Simulation summary

Q: What does PBEsol give for YRhPdZn(110) surface [F-43m] (11.4 Å film)?
A: The surface energy is 1.25 J/m².

Task: estimate the LDA result for the (010) surface of Ni2Zr2Ge3 [Cmcm] (8.5 Å film) (remark: doubtful: it includes the strain energy of another functional's geometry).
Answer: surface energy 1.16 J/m²

Task: estimate the HSEsol result for the (001) surface of Hf3N4 [C2/m] (10.8 Å film) (remark: doubtful: it includes the strain energy of another functional's geometry).
Answer: surface energy 1.49 J/m²

Task: estimate the HSE06 result for Ta5Mo(100) surface [C2/m] (9.8 Å film) (remark: doubtful: it includes the strain energy of another functional's geometry).
Answer: surface energy 2.68 J/m²

Q: What does r2SCAN give for the (110) surface of VPd2Ag [P4/mmm] (3.9 Å film)?
A: The surface energy is 1.61 J/m².

Task: estimate the PBEsol result for the (010) surface of La2AgCu [Pmn21] (22.4 Å film).
Answer: surface energy 1.04 J/m²

Q: What does PBEsol give for Fe3Ge(111) surface [Pm-3m] (4.2 Å film)?
A: The surface energy is 1.89 J/m².

Task: estimate the BEEF-vdW result for the (110) surface of DyS [Fm-3m] (3.9 Å film) (remark: not the ground state; doubtful: it includes the strain energy of another functional's geometry).
Answer: surface energy 0.94 J/m²

Q: What does PET-OMat-S (machine-learned potential) give for the (001) surface of SrYCuSe3 [P21/m] (8.7 Å film)?
A: The surface energy is 0.32 J/m².

Q: What does LDA give for SrAgCu(11-20) surface [P-6m2] (8.9 Å film) (remark: doubtful: it includes the strain energy of another functional's geometry)?
A: The surface energy is 1.12 J/m².

Task: estimate the HSE06 result for the (100) surface of YTi2Ir2 [I4/mmm] (8.4 Å film) (remark: doubtful: it includes the strain energy of another functional's geometry).
Answer: surface energy 1.88 J/m²

Q: What does HISS give for MoO2(110) surface [Fm-3m] (8.7 Å film) (remark: doubtful: it includes the strain energy of another functional's geometry)?
A: The surface energy is 1.93 J/m².

Task: estimate the HSE03 result for Co3Ni(11-20) surface [R-3m] (6.1 Å film) (remark: doubtful: it includes the strain energy of another functional's geometry).
Answer: surface energy 1.90 J/m²

Q: What does PBEsol give for Fe5Ga(100) surface [C2/m] (13.8 Å film)?
A: The surface energy is 2.81 J/m².

Task: estimate the r2SCAN result for Ba5Sr4Mg(101) surface [P4/mmm] (8.6 Å film).
Answer: surface energy 0.42 J/m²

Q: What does PBEsol give for TaAl(110) surface [I41/amd] (11.1 Å film)?
A: The surface energy is 2.46 J/m².

Task: estimate the r2SCAN result for ordered HgSe0.2Te0.8(010) surface [Cm] (4.6 Å film).
Answer: surface energy 0.11 J/m²

Q: What does HSE06 give for Ag4Al3(001) surface [C2/m] (13.0 Å film) (remark: doubtful: it includes the strain energy of another functional's geometry)?
A: The surface energy is 0.84 J/m².

Task: estimate the PBEsol result for FrHPo(010) surface [Amm2] (9.4 Å film).
Answer: surface energy 0.18 J/m²

Task: estimate the SevenNet-0 (machine-learned potential) result for Sc4RuPd3(110) surface [P4/mmm] (11.3 Å film).
Answer: surface energy 1.07 J/m²

Q: What does r2SCAN+D3(BJ) give for TiVGe(001) surface [I4/mmm] (13.8 Å film)?
A: The surface energy is 2.19 J/m².

Task: estimate the PBEsol result for P4N6O(010) surface [Pnnm] (10.3 Å film).
Answer: surface energy 1.13 J/m²

Q: What does SevenNet-0 (machine-learned potential) give for In2MnNiO6(010) surface [P21/c] (10.6 Å film)?
A: The surface energy is 1.04 J/m².

Q: What does HISS give for the (100) surface of La2YNi2B2N3 [I4/mmm] (7.3 Å film) (remark: doubtful: it includes the strain energy of another functional's geometry)?
A: The surface energy is 1.57 J/m².

Task: estimate the LDA result for the (100) surface of Ga6PAs5 [C2] (17.9 Å film) (remark: doubtful: it includes the strain energy of another functional's geometry).
Answer: surface energy 0.81 J/m²

Q: What does r2SCAN give for Sr3Al2SnGe(100) surface [Imm2] (6.5 Å film)?
A: The surface energy is 0.90 J/m².

Q: What does SCAN give for LiNbO3-type MgSnO3(11-20) surface (10.5 Å film) (remark: doubtful: it includes the strain energy of another functional's geometry)?
A: The surface energy is 1.85 J/m².

Q: What does PBEsol give for YAg8(101) surface [I4/mmm] (7.6 Å film)?
A: The surface energy is 1.08 J/m².

Q: What does HISS give for MgNbRuAl(110) surface [F-43m] (4.4 Å film) (remark: doubtful: it includes the strain energy of another functional's geometry)?
A: The surface energy is 1.95 J/m².

Task: estimate the PBEsol result for Mg6PtAg2(10-11) surface [P-3m1] (14.7 Å film).
Answer: surface energy 0.86 J/m²

Task: estimate the PBEsol result for IrGe4(001) surface [Ccce] (5.7 Å film).
Answer: surface energy 1.12 J/m²

Q: What does PET-OMat-S (machine-learned potential) give for Y2ZrIr3(10-10) surface [P63/mmc] (9.8 Å film)?
A: The surface energy is 1.56 J/m².